Q: What does GGA-PBEsol give for a C substitutional on O (C(O)) in In2Ba4O (space group P2_1/m) (substitution level 1/4)?
A: The ΔE_sub is 7.40 eV.

Q: What does optB88-vdW give for Hf2TiSnS8 (space group C2/m)?
A: The electron effective mass m* is 0.54 m_e.

Q: What does MS-B86bl give for a Cr substitutional on vanadium (Cr(V)) (next to 4 Se and 2 Te) in V2Mo2Se7Te (space group Cm) (substitution level 1/4)?
A: The electronic DOS in a window of about ±0.4 eV centered on the Fermi energy is 0.211 states/eV per atom, the DOS spin polarization near E_F is 32.84 %, the total spin moment per cell is 4.994 μB and the maximum local spin moment is 2.441 μB.

Task: estimate the HSE result for the (110) facet of BiHgBaRb (space group F-43m) (11.9 Å slab).
Answer: valence band maximum below the vacuum level 2.97 eV

Q: What does GGA-PBEsol give for Pt5Ti5Ge2Si3 (space group Imm2) (remark: doubtful)?
A: The static dielectric constant κ is 23.4.

Q: What does HSE give for the (010) facet of Ag2Se (disilver selenide) (space group Pnma) (7.2 Å slab)?
A: The calculated smallest valence-to-conduction band gap at the same k-point is 1.210 eV.
Experimentally, bulk Ag2Se (P212121) has a band gap of 0.07 eV (approximate).

Q: What does rVV10 give for FeSN (space group Pmn2_1)?
A: The calculated bandgap energy is 0.00 eV.

Task: estimate the HSE result for TaZrN3 (space group Pnma).
Answer: cell volume per atom 10.6 A^3/atom